Calculated properties

When a nearest-neighbor Si_Hf–Si_Hf pair in monoclinic hafnium dioxide (charge +1, spin 1/2, about C1 symmetry, nucleus: O with 3 Hf at 2.06 to 2.18 Å, 2.56 Å from the atom with the most spin) is calculated with hybrid DFT (HSE06), the ¹⁷O Fermi contact term is -5.08 MHz, the anisotropic ¹⁷O hyperfine coupling constant b (A∥ = a + 2b) is -2.35 MHz, the e²qQ/h for ¹⁷O is -1.00 MHz, the EFG asymmetry (Vxx − Vyy)/Vzz is 0.79, the ∫(ρ↑ − ρ↓) dV over the atom's Voronoi cell is 0.012 electrons and the s contribution to the site's PAW-sphere spin magnetisation is 0.001 electrons. We ran r2SCAN ΔSCF on an O atom (neighbours Zn at 1.97 Å (which has 4 O), Zn at 2.07 Å (5 O), In at 2.08 Å (5 O), In at 2.29 Å (5 O); 2.93 Å from the defect) at an O vacancy (charge 0; the missing O was bonded to 1 In and 3 Zn; nearest metals Zn at 1.7 Å, Zn at 1.8 Å, In at 2.2 Å, Zn at 2.7 Å and In at 3.0 Å) in amorphous In-Zn-O with In:Zn = 1:2 (remark: not checked against measurements; a learned potential made the glass; it may ionize in a larger cell; includes a lasting rearrangement of the glass) and found that its oxygen 1s core-level binding energy minus its mean value in the film without defects is -0.12 eV. We ran PBE0-D3(BJ)/SMD//B3LYP-D4 on the aqueous cleavage of the Si-O bond of Si(OH)2F-OSi(OH)3 (a cluster model of SiO2) by water (6 further explicit waters, in pure water, associative path) (remark: this method missed its lab check) and found that its relative Gibbs energy of the pre-reactive complex (25 °C, separated reactants as zero) is -13.7 kJ/mol, its ΔG‡(TS1) vs. separated reactants (Si–O formation, 25 °C) is 26.1 kJ/mol, its free energy of intermediate 1 (adduct) at 25 °C with respect to the separated reactants is 20.9 kJ/mol, its G(INT2, adduct) − G(separated reactants) at 25 °C is 32.5 kJ/mol, its relative Gibbs energy of the third transition state (hydrogen transfer, 25 °C, separated reactants = 0) is 37.3 kJ/mol and its G_rel of the 3rd intermediate (adduct, T = 25 °C, zero at isolated reactants) is 39.1 kJ/mol. When NO on P's site in free-standing monolayer phosphorene is calculated with hybrid DFT (HSE06), the equilibrium charge state at midgap is 0.00 e and the single stable charge state is 0.00 e. When a nearest-neighbor N_O–V_O pair in dicopper oxide in Pn-3m (net charge 0, Cs with pseudo-C2v symmetry) is calculated with RPBE at r2SCAN's lattice, the interatomic distance d_N–Cu from the defect N, averaged over 4 adjacent Cu atoms is 1.804 Å. When SiH2I2 adsorbed on Ni/Si-terminated NiSi(111) precovered with 2.6 PF3 per nm² (1.16 nm² cell) is calculated with RPBE//rev-vdW-DF2 (remark: the same calculation in rev-vdW-DF2 missed its lab check on clean surfaces; it may split as it lands; an adsorbed state may be short-lived), the E_ads − E_ads(clean surface), positive if weaker is 0.14 eV. We ran LC-ωPBE-D3(BJ)/SMD//B3LYP-D4 on the aqueous cleavage of the Ga-O bond of Ga(OH)2(H2O)-OSi(OH)3 (a cluster model of a silicate of Ga) by F⁻ (3 further explicit waters, etchant at 1 mol/L, a path on which the metal first binds the new group) (remark: this method missed its lab check; includes the metal's uptake of water; the metal may hold too few waters; forms with a further bridge, which can be much lower, were left out) and found that its relative Gibbs energy of the pre-reactive complex (25 °C, separated reactants as zero) is -12.3 kJ/mol, its Gibbs energy with respect to the infinitely separated reactants of the intermediate with the bond intact and a new group other than water coordinated to the metal at 25 °C is -24.3 kJ/mol and its ΔG‡ of TS2 (Ga–O scission with 2 H transfers, 25 °C) measured from the separated reactants is 27.9 kJ/mol. When the reaction Al(CH3)3(g) + NH2* → NH(Al(CH3)2)* + CH4(g) (exchange with a surface group; the two bonds swap partners) at a surface Al atom on otherwise clean AlN(10-10) (a neighbouring N bears H, 1.23 nm² cell) is calculated with ωB97M-V//r2SCAN+rVV10 (remark: not checked against measurements), the adsorption energy of the reactant before it reacts (negative values mean binding) is -2.36 eV, the reaction energy from separated reactants to separated products is -2.60 eV, the reaction energy from separated reactants to adsorbed products, before desorption is -2.98 eV and the product desorption energy is 0.38 eV.